First-principles data

crystal & symmetry & case & method & remark & highest zone-center phonon frequency [cm-1] \\
\hline
Sr₂In₂O₅ & I4̄2m & fixed Ba₂In₂O₅ cell & PBEsol & without LO-TO splitting & 637 \\
ZrTi3S8 & R-3m & at 6 GPa & PET-OMat-S (machine-learned potential) & without LO-TO splitting & 384 \\
AlFeB₂O₆ & R3̄ & - & PET-OMat-S (machine-learned potential) & not the ground state; without LO-TO splitting & 1203 \\
Li₄Cu & I4/mmm & - & PBEsol & without LO-TO splitting & 354 \\
Mg₂Sc₂Rh₃ & R3̄m & - & PBEsol & without LO-TO splitting & 300 \\
Ca₃Cd₂Cu₂As₄ & P3̄m1 & -2.25% biaxial strain parallel to (112̄0), zero out-of-plane strain & PBEsol & without LO-TO splitting & 246 \\
BaO₃ & Aea2 & - & r2SCAN+D3(BJ) & without LO-TO splitting & 920 \\
Cu2GaAlSe4 & I-4 & +3.6% shear strain between [110] and [001] & PET-OMAD-S (machine-learned potential) & without LO-TO splitting & 344 \\